DFT results

[ωB97X-D3(BJ)] product complex in the Sn(SiCl3)Cl + SiCl4 silylation channel of the gas-phase SnCl2 + Si2Cl6 reaction, spin singlet: entropy with respect to the infinitely separated reactants (298 K, 1 bar) = -157.6 J/(mol K), r_Sn–Cl (extra reactant–reactant bond) = 3.15 Å, Mayer bond order of the additional Sn–Cl bond between the two reactants = 0.15, q_Hirshfeld (first reactant fragment) = -0.02 e
[ωB97X-D3(BJ)] entrance-channel complex of the gas-phase RhH(PF3)4 + Cl → Rh(PF3)4 + HCl abstraction, multiplicity = 2: entropy with respect to the infinitely separated reactants (298 K, 1 bar) = -118.6 J/(mol K), r_Rh–Cl (extra reactant–reactant bond) = 2.70 Å, Mayer bond order of the additional Rh–Cl bond between the two reactants = 0.53, q_Hirshfeld (first reactant fragment) = 0.34 e, integrated spin density on the atoms of reactant 1 = 0.70
[ωB97X-D3(BJ)] intermediate of the gas-phase ligand exchange Ta((CH3)3CN)(N(CH3)2)3 + BCl3 → Ta((CH3)3CN)(N(CH3)2)2Cl + BCl2N(CH3)2, spin multiplicity 1, containing both the breaking and the forming bonds: entropy with respect to the infinitely separated reactants (298 K, 1 bar) = -204.5 J/(mol K), r_Ta–Cl (extra reactant–reactant bond) = 2.87 Å, Mayer bond order of the additional Ta–Cl bond between the two reactants = 0.30, q_Hirshfeld (first reactant fragment) = 0.13 e
[ωB97X-D3(BJ)] reactant complex of the gas-phase protolysis Rh(CH2CHCHCH2)Cp + CH3C(O)OH → Rh(CH2CHCHCH2)(CH3C(O)O) + CpH, spin singlet: entropy with respect to the infinitely separated reactants (298 K, 1 bar) = -160.5 J/(mol K), q_Hirshfeld (first reactant fragment) = 0.05 e
[ωB97X-D3(BJ)] the product complex of the gas-phase abstraction Ru(cod)(CO)3 + NH2 → Ru(cyclo[CH2CH2CHCHCH2CHCHCH])(CO)3 + NH3, doublet; cod: 1,5-cyclooctadiene: entropy with respect to the infinitely separated reactants (298 K, 1 bar) = -108.3 J/(mol K), q_Hirshfeld (first reactant fragment) = 0.10 e, integrated spin density on the atoms of reactant 1 = 1.00
[ωB97X-D3(BJ)] product complex of the gas-phase ligand exchange MoCp2Cl2 + BH3 → MoHCp2Cl + BH2Cl, spin singlet: entropy with respect to the infinitely separated reactants (298 K, 1 bar) = -158.5 J/(mol K), r_Cl–B (extra reactant–reactant bond) = 2.01 Å, Mayer bond order of the additional Cl–B bond between the two reactants = 0.66, q_Hirshfeld (first reactant fragment) = 0.27 e
[ωB97X-D3(BJ)] entrance-channel complex of the gas-phase AlCl3 + CH3CH2OH → Al(CH3CH2O)Cl2 + HCl protolysis, spin singlet: entropy with respect to the infinitely separated reactants (298 K, 1 bar) = -156.5 J/(mol K), q_Hirshfeld (first reactant fragment) = -0.32 e
[ωB97X-D3(BJ)] reactant complex (RC) for the ligand-exchange reaction WH3Cl3 + BH3 → WH4Cl2 + BH2Cl in the gas phase, spin singlet: entropy with respect to the infinitely separated reactants (298 K, 1 bar) = -145.6 J/(mol K), r_W–B (extra reactant–reactant bond) = 2.14 Å, Mayer bond order of the additional W–B bond between the two reactants = 0.65, r_W–H (extra reactant–reactant bond) = 2.06 Å, Mayer bond order of the additional W–H bond between the two reactants = 0.23, r_H–B (extra reactant–reactant bond) = 1.30 Å
[ωB97X-D3(BJ)] the reactant complex of the gas-phase protolysis Hf(CH3O)2Cl2 + CH3OH → Hf(CH3O)3Cl + HCl, singlet: entropy with respect to the infinitely separated reactants (298 K, 1 bar) = -154.7 J/(mol K), q_Hirshfeld (first reactant fragment) = -0.22 e
[ωB97X-D3(BJ)] entrance-channel complex of the gas-phase W(OH)3Cl3 + H2O → W(OH)4Cl2 + HCl protolysis, spin singlet: entropy with respect to the infinitely separated reactants (298 K, 1 bar) = -137.3 J/(mol K), r_H–O (extra reactant–reactant bond) = 1.52 Å, Mayer bond order of the additional H–O bond between the two reactants = 0.23, q_Hirshfeld (first reactant fragment) = -0.13 e
[ωB97X-D3(BJ)] reactant complex (RC) for the ligand-exchange reaction TaH3Br2 + SiH4 → TaH4Br + SiH3Br in the gas phase, spin singlet: entropy with respect to the infinitely separated reactants (298 K, 1 bar) = -160.1 J/(mol K), r_Ta–Si (extra reactant–reactant bond) = 2.61 Å, Mayer bond order of the additional Ta–Si bond between the two reactants = 0.54, r_Ta–H (extra reactant–reactant bond) = 2.05 Å, Mayer bond order of the additional Ta–H bond between the two reactants = 0.24, r_H–Si (extra reactant–reactant bond) = 2.06 Å
[ωB97X-D3(BJ)] the reactant complex of the gas-phase protolysis WOCl4 + PH3 → WO(PH2)Cl3 + HCl, singlet: entropy with respect to the infinitely separated reactants (298 K, 1 bar) = -144.8 J/(mol K), q_Hirshfeld (first reactant fragment) = -0.19 e